compound & symmetry & case & functional & remark & result \\
\hline
HfSn2O6 & P-31m & +1.2% uniaxial strain along [0001] & N12 & - & energy relative to the unstrained cell 0.757 meV/atom; uniaxial stress, positive in tension 1.933 GPa \\
OSY & Cmce, No. 64 & - & SevenNet-l3i5 (machine-learned potential) & - & lowest optical phonon at the zone centre (negative if imaginary) 107.3 cm⁻¹ \\
Ir2SrZn & R-3m, No. 166 & - & PBEsol & - & density of states within about 0.2 eV of the Fermi level 0.825 states/eV per atom; mean Fermi velocity 2.524 10⁵ m/s; shear modulus (Hill average) 36.68 GPa; Young's modulus (Hill average) 97.63 GPa; elastic constant C11 278.3 GPa; elastic constant C12 110.0 GPa \\
BeO2 & Pa-3, No. 205 & - & r²SCAN & - & density 3.485 g/cm³; mean distance to the nearest neighbour 1.577 Å; lattice constant a 4.276 Å; mean distance from the Be site to its 6 nearest neighbours 1.817 Å \\
Al2Fe7 & P-3m1, No. 164 & +3.6% biaxial strain in the (0001) plane, other dimensions held & PBEsol & - & magnetic moment 1.70 μB/atom \\
ordered Cd0.2Zn0.8Se0.8Te0.2 & R3m, No. 160 & at 0.5 GPa & HSE06 & - & calculated smallest direct gap 0.681 eV \\
NaRbBi2O4 & C2 & - & r²SCAN & - & static dielectric constant 10.3 \\
CdKNaS2 & I-4m2, No. 119 & - & LDA & - & volume 23.1 Å³/atom \\
AgGaSTe & I2_12_12_1, No. 24 & - & MS-PBEl & doubtful: it includes the strain energy of another functional's geometry & formation energy -0.32 eV/atom \\
In2Ga2SSe3 & Pm & -2% biaxial strain in the (001) plane & r2SCAN+D3(BJ) & - & volume 25.5 Å³/atom \\
AuBr & C2/m, No. 12 & on the lattice of AuI & rVV10 & - & lowest optical phonon at the zone centre (negative if imaginary) 45.93 cm⁻¹ \\
Al3BP3As & Pmm2 & -0.5% biaxial strain in the (001) plane & r²SCAN & - & lowest optical phonon at the zone centre (negative if imaginary) 98.78 cm⁻¹; mean lattice thermal conductivity at 300 K 35.73 W/(m K); mean lattice thermal conductivity at 300 K with a single isotope of each element 35.85 W/(m K) \\